First-principles data

According to r2SCAN, D1a WNi4 has a calculated band gap of 0.00 eV.
According to r2SCAN, AuPd2SnBi (space group P3m1) has a calculated band gap of 0.00 eV.
At the r2SCAN level, Ir3Pt2Al5 (space group P4/mmm) (-1% biaxial strain in the (001) plane) shows a calculated band gap of 0.00 eV.
According to MS0, Ag5Al6 (space group Immm) (at 1.5 GPa) has a calculated band gap of 0.00 eV.
According to HSE06+D3, C2H4N2Se2 (space group P21/c) (at 0.5 GPa) has a calculated band gap of 2.63 eV.
At the HSE06+D3(BJ) level, C10H2I2O2S2 (space group P21/c) (at 3 GPa) shows a calculated band gap of 1.14 eV.
According to GW (G0W0@r²SCAN), AgInOS (space group P2_1/c) has a calculated band gap of 1.20 eV.
Measurements on ZnAl2S4 (spinel, Fd-3m) find a band gap of 3.42 eV. According to MGGAC, zinc thioaluminate (ZnAl2S4) (space group P-3m1) has a calculated band gap of 1.24 eV.
According to HSE06, CuAuInAlTe4 (space group I-4) has a calculated band gap of 0.79 eV.
According to LDA, SrPdCl6 (space group R-3m) has a calculated band gap of 0.56 eV.
At the WC level, TaAu2Pd (space group Pmmn) shows a calculated band gap of 0.00 eV.
At the WC level, ordered Hf0.75Ti0.25P (space group P-3m1) shows a calculated band gap of 0.00 eV.
According to HSEsol+SOC, CaAg6Sn2 (space group P4/mmm) has a calculated band gap of 0.00 eV.
At the HSE06 level, lithium cobalt oxide (LiCoO2) (space group P6_3/mmc) shows a calculated band gap of 4.08 eV.
According to rSCAN, PbZnTe2 (space group R3m) (+2% biaxial strain in the (0001) plane, other dimensions held) has a calculated band gap of 0.73 eV.
Experiment gives V3Sb (Pm-3n) a band gap of 0 eV (A15, a metal, no gap). At the PBEsol level, A15 V3Sb (space group Pm-3n) shows a calculated band gap of 0.00 eV.
At the HISS level, BiCsSe2 (space group R-3m) (on the lattice of SmCsSe2) shows a calculated band gap of 1.69 eV.
At the HSE06 level, MgSn5Se6 (space group C2/m) (+5.4% shear strain between [100] and [010]) shows a calculated band gap of 0.32 eV.
According to MS-B86bl, Ag2Li2TiS4 (space group C2) has a calculated band gap of 1.79 eV.
At the WC level, CoNi5Al (space group I4mm) shows a calculated band gap of 0.00 eV.
At the DD-r²SCANH level, ZnSiCl6 (space group R-3) (on the lattice of CdSiCl6) shows a calculated band gap of 4.22 eV.
According to TASK, bismuth diselenide (BiSe2) (space group C2/m) has a calculated band gap of 1.41 eV.
At the HSE06 level, CsRb2RhO4 (space group I-4m2) (-1% uniaxial strain along [001]) shows a calculated band gap of 1.30 eV.
At the B3LYP level, tristrontium tungstate (Sr3WO6) (space group Fm-3m) (at 3 GPa) shows a calculated band gap of 4.59 eV.